First-principles data

We ran DD-PBE0 on HSE06 geometries on Sc on Hf's site next to Ta on Hf's site in HfO2 (Pca21) (charge +1, spin 1/2, about C1 symmetry, nucleus: Hf with 7 O at 2.03 to 2.26 Å, 2.24 Å from the atom with the most spin) (remark: the electron may be partly the host's own) and found that its net spin on the atom (in its Voronoi cell) is -0.009 electrons. When a Pt interstitial defect in 4H-carborundum (4H polytype, charge -1, spin 1/2, about C1 symmetry, nucleus: Si with 4 C at 1.84 to 1.89 Å, 2.98 Å from the atom with the most spin) is calculated with r²SCAN on HSE06 geometries, the net spin on the atom (in its Voronoi cell) is 0.014 electrons. When a Ga vacancy adjacent to a H interstitial defect in zinc-blende gallium monophosphide (charge 0, spin 1, about C3v symmetry, nucleus: Ga with 4 P at 2.36 to 2.38 Å, 2.36 Å from the atom with the most spin, mean of 6 alike) is calculated with PBEsol on HSE06 geometries, the net spin on the atom (in its Voronoi cell) is 0.019 electrons. When Sc replacing Hf adjacent to a H interstitial defect in hafnium zirconate (Pc, #7) (polar orthorhombic phase, Hf and Zr in alternate (001) planes, charge -1, spin 1/2, about C1 symmetry, nucleus: Hf with 7 O at 2.04 to 2.28 Å and 1 H at 2.42 Å, 3.36 Å from the atom with the most spin) is calculated with PBEsol on HSE06 geometries (remark: this charge is never the stable one), the net spin on the atom (in its Voronoi cell) is 0.046 electrons. When C replacing Al adjacent to Cl replacing O in α-aluminum(III) oxide (charge +1, spin 1/2, about C1 symmetry, nucleus: Cl with 3 Al at 2.13 to 2.27 Å and 1 C at 2.39 Å, part of the defect, 2.39 Å from the atom with the most spin) is calculated with r²SCAN on HSE06 geometries, the net spin on the atom (in its Voronoi cell) is 0.052 electrons. We ran DD-PBE0 on HSE06 geometries on substitutional Ga adjacent to a Cr interstitial defect in elemental silicon-I (charge 0, spin 5/2, about C3v symmetry, nucleus: Si with 4 Si at 2.32 to 2.42 Å and 1 Cr at 2.50 Å, 2.5 Å from the atom with the most spin, mean of 3 alike) and found that its net spin on the atom (in its Voronoi cell) is 0.107 electrons. We ran hybrid DFT (HSE06) on Co on Hf's site in HfSiO4 (I41/amd) (charge 0, spin 5/2, about Cs symmetry, nucleus: Si with 4 O at 1.58 to 1.66 Å, 3.3 Å from the atom with the most spin) and found that its net spin on the atom (in its Voronoi cell) is -0.013 electrons, its net s spin on the atom (in its PAW sphere) is -0.004 electrons, its net p spin on the atom (in its PAW sphere) is -0.009 electrons and its net d spin on the atom (in its PAW sphere) is -0.004 electrons. When Zr replacing La adjacent to interstitial O in hexagonal lanthanum sesquioxide (P-3m1, #164) (charge 0, spin 1/2, about Cs symmetry, nucleus: La with 7 O at 2.28 to 2.78 Å, 5.51 Å from the atom with the most spin) is calculated with r²SCAN on HSE06 geometries (remark: this charge is never the stable one), the net spin on the atom (in its Voronoi cell) is 0.001 electrons.